1. monoclinic ZrO2 (space group P21/c), Ru on Zr's site, charge -3, spin 1/2, about C1 symmetry, nucleus: Zr with 7 O at 1.98 to 2.30 Å, 3.65 Å from the atom with the most spin: DD-PBE0 on HSE06 geometries (remark: hardly checked against measurements for such a metal; this charge is never the stable one; the isotropic part lacks core polarization) axial ⁹¹Zr hyperfine coupling b (A∥ = a + 2b) -0.46 MHz
2. amorphous Ga-Zn oxide (Ga:Zn = 1:2), O atom (neighbours Ga at 1.83 Å (which has 3 O), Ga at 1.88 Å (4 O), Zn at 1.96 Å (4 O); 3.01 Å from the defect) at an O vacancy holding one H (charge 0; as H on metal; the missing O was bonded to 2 Ga and 1 Zn; nearest metals Zn at 1.7 Å, Ga at 2.1 Å, Ga at 2.1 Å, Ga at 3.4 Å and Zn at 3.4 Å): r2SCAN meta-GGA (remark: a learned potential made the glass; it may ionize in a larger cell; this form is never the stable one in HSE06) net s spin on the atom (in its PAW sphere) 0.007 electrons, net p spin on the atom (in its PAW sphere) 0.036 electrons
3. hexagonal lanthanum(III) oxide (space group P-3m1), vanadium substituting for La, spin-polarized, total moment 1 μB at charge state +1 and 2 μB at charge state 0: HISS (remark: such barriers missed their lab check, and real ones can be far lower) classical capture barrier from the configuration-coordinate curves (electron capture at charge +1) 0.23 eV, Marcus capture barrier (electron capture at charge +1) 0.22 eV
4. gaseous GaMe(OiPr), name: isopropoxo(methyl)gallium: binary-encounter-Bethe (BEB) theory on G0W0 levels//ωB97X-D3(BJ) (remark: not checked against measurements) total electron-impact ionization cross section at 50 eV 16.2 Å², total electron-impact ionization cross section at 70 eV 17.2 Å², total electron-impact ionization cross section at 100 eV 16.9 Å², total electron-impact ionization cross section at 200 eV 13.7 Å², total electron-impact ionization cross section at 500 eV 8.29 Å², total electron-impact ionization cross section at 1000 eV 5.14 Å²
5. a-In–Ga–Zn–O with cation ratio In:Ga:Zn = 1:3:2, O atom (neighbours Ga at 1.85 Å (which has 4 O), Zn at 2.07 Å (5 O), In at 2.09 Å (5 O); 2.43 Å from the defect) at an O vacancy (charge +2; the missing O was bonded to 1 In and 2 Ga; nearest metals Ga at 2.4 Å, In at 2.5 Å, Ga at 2.5 Å, Zn at 2.9 Å and Zn at 3.3 Å): HSE06 ΔSCF on r2SCAN geometries (remark: not checked against measurements; a learned potential made the glass; without the cell's charged background, about 0.2 eV higher per unit of positive charge) core-level O 1s binding-energy shift (relative to its element's mean in the defect-free film) -0.05 eV
6. substitution step from [B(H2PO4)(OH)2(H2O)] + H3PO4 to [B(H2PO4)2(OH)(H2O)] + H2O in water, ligand, in any protonation state: phosphate: PBE0-D3(BJ)/SMD//B3LYP-D4 with 12 explicit outer waters (remark: not checked against measurements, and ωB97M-V/SMD's mean absolute error on binding constants is 2.5 log units) log10 of the equilibrium constant at 25 °C -0.8
7. AlOs (space group Pm-3m), La_Al defect: r2SCAN meta-GGA Bader charge of La 0.76 e, magnetic moment of La 0 μB, relaxation volume 13.0 Å³, shortest La-Os distance 2.67 Å, shortest La-Al distance 3.08 Å
8. Cl-modified GaAs(110) (1.5 Cl nm⁻² added to the bare surface), recoil ejection of GaCl from the surface, 5.022 eV center-of-mass recoil of GaCl along the outward normal, with its Ga atom 1.79 Å below the highest atom and 3 Ga-As bonds to the substrate, cell area 1.35 nm², T = 0 K, one trajectory: r2SCAN molecular dynamics rise of the GaCl (at 17.08 fs) 0.510 Å, rise of the GaCl (at 36.2 fs) 1.02 Å, rise of the GaCl (at 57.67 fs) 1.51 Å, rise of the GaCl (at 87.1 fs) 2.04 Å, rise of the GaCl (at 122.82 fs) 2.51 Å, rise of the GaCl (at 185.34 fs) 3.00 Å